First-principles data

PBEsol run on CrReO4 [P-43m, #215], N_O, with 12.5% nitrogen (remark: doubtful: the moment doesn't fit the electron count, so bands are partly filled on this k-mesh) finished: M_tot per cell = 8.883 μ_B, largest atomic spin magnetic moment = 2.887 μ_B
PBEsol run on CaF2 [Fm-3m], neutral Ca vacancy, 24-atom cell finished: M_tot per cell = 2 μ_B, largest atomic spin magnetic moment = 0.136 μ_B
LDA run on ZrSnS4 [P3m1, #156], Al_Sn, substitution level 1/4 (remark: doubtful) finished: M_tot per cell = 0.002 μ_B, largest atomic spin magnetic moment = 0.000 μ_B
PBEsol run on A-Gd2O3, Y_Gd, substitution level 1/12 finished: M_tot per cell = 77 μ_B, largest atomic spin magnetic moment = 6.759 μ_B